Computed values

- amorphous HfO2 with 6.7 OH per nm², reaction C5H9O2* + H2O → tBuCOOH + OH* at a full inhibitor layer of pivalic acid (bound by tBuCOOH + OH* → C5H9O2* + H2O; 3.3 per nm²), 1.19 nm² cell, gas at 10 Pa: transition-state theory on optB88-vdW//r²SCAN+rVV10 (remark: r2SCAN+rVV10 missed its lab check on layers' densities and losses; one patch of a glass that a learned potential made) Arrhenius activation energy of desorption of the gaseous product (250 °C) 1.00 eV, log10 of the rate constant of desorption of the gaseous product in s⁻¹ (250 °C) 9.2
- bare copper(111), reaction C4H3S* + H2O → thiophene + OH* at a full inhibitor layer of thiophene (bound by thiophene → C4H3S* + ½ H2; 4.7 per nm²), lateral cell area 1.48 nm², under 10 Pa of gas: transition-state theory on rev-vdW-DF2//r²SCAN+rVV10 (remark: r2SCAN+rVV10 missed its lab check on layers' densities and losses; the reference surface relaxed to a lower form; the surface rearranged as it relaxed) Arrhenius activation energy of desorption of the gaseous product (250 °C) 0.43 eV, log10 of the rate constant of desorption of the gaseous product in s⁻¹ (250 °C) 11.6
- clean TiN(100), reaction [C4H9S]* + ZnEt2 → Et* + [C4H9S]ZnEt (ZnEt2 = diethylzinc) at a full inhibitor layer of butanethiol (bound by BuSH → C4H9S* + ½ H2; 5.6 per nm²), lateral cell area 1.78 nm², under 10 Pa of gas: transition-state theory on r²SCAN+rVV10 (remark: not checked against measurements; in the adsorbed product the ligand only bridges to the surface; other bonds change too; the reference layer relaxed to a lower form; with estimated vibrations) Arrhenius activation energy of desorption of the gaseous product (250 °C) 0.96 eV, log10 of the prefactor of desorption of the gaseous product in s⁻¹ (250 °C) 17.5, log10 of the rate constant of desorption of the gaseous product in s⁻¹ (250 °C) 8.3
- silicon (100) surface, 2×1 dimer reconstruction, with one chlorine atom on each dimer atom, reaction Ru(PhEt)(Et-chd) → Ru(PhEt)* + Et-chd (Ru(PhEt)(Et-chd) = (1-ethyl-1,4-cyclohexadiene)(ethylbenzene)ruthenium), lateral cell area 1.18 nm², under 10 Pa of gas: transition-state theory on r²SCAN+rVV10 (remark: not checked against measurements) Arrhenius activation energy of desorption of the gaseous product (250 °C) 0.41 eV, log10 of the prefactor of desorption of the gaseous product in s⁻¹ (250 °C) 16.5, log10 of the rate constant of desorption of the gaseous product in s⁻¹ (250 °C) 12.6
- (2×2)-O/Ru(0001) with 1/4 ML of O at hcp sites, reaction [C4H9S]* + MoO2Cl2 → Cl* + [C4H9S]MoO2Cl at a full inhibitor layer of butanethiol (bound by BuSH → C4H9S* + ½ H2; 5.7 per nm²), less one molecule per cell,, lateral cell area 1.76 nm², under 10 Pa of gas: transition-state theory on r²SCAN+rVV10 (remark: not checked against measurements; the reference layer relaxed to a lower form; with estimated vibrations) Arrhenius activation energy of desorption of the gaseous product (400 °C) 1.64 eV, log10 of the prefactor of desorption of the gaseous product in s⁻¹ (400 °C) 18.8, log10 of the rate constant of desorption of the gaseous product in s⁻¹ (400 °C) 6.6
- bare tungsten(110), reaction C6H5S* + H2 → PhSH + H* at a full inhibitor layer of benzenethiol (bound by PhSH → C6H5S* + ½ H2; 2.0 per nm²), lateral cell area 1.48 nm², under 10 Pa of gas: transition-state theory on r²SCAN+rVV10 (remark: this method missed its lab check on layers' densities and losses) Arrhenius activation energy of desorption of the gaseous product (250 °C) 2.83 eV, log10 of the prefactor of desorption of the gaseous product in s⁻¹ (250 °C) 18.8, log10 of the rate constant of desorption of the gaseous product in s⁻¹ (250 °C) -8.5
- amorphous SiO2 with 4.1 OH per nm², reaction C4H7O2* + H2 → nPrCOOH + H* at a full inhibitor layer of butanoic acid (bound by nPrCOOH + OH* → C4H7O2* + H2O; 3.4 per nm²), 1.45 nm² cell, gas at 10 Pa: transition-state theory on rev-vdW-DF2//r²SCAN+rVV10 (remark: r2SCAN+rVV10 missed its lab check on layers' densities and losses; one patch of a glass that a learned potential made; the slab has a lower form) Arrhenius activation energy of desorption of the gaseous product (250 °C) 0.64 eV, log10 of the rate constant of desorption of the gaseous product in s⁻¹ (250 °C) 11.5
- a-Si3N4 with 4.3 NH2/nm² and 4.3 NH/nm², reaction N-H* + Al(iBu)3 → N-Al(iBu)2* + isobutane (Al(iBu)3 = triisobutylaluminium), lateral cell area 2.33 nm², under 10 Pa of gas: transition-state theory on rev-vdW-DF2//r²SCAN+rVV10 (remark: not checked against measurements; its edge-sharing tetrahedra may be unusually reactive; one patch of a glass that a learned potential made; the slab has a lower form) Arrhenius activation energy of desorption of the gaseous product (250 °C) 0.28 eV, log10 of the rate constant of desorption of the gaseous product in s⁻¹ (250 °C) 12.6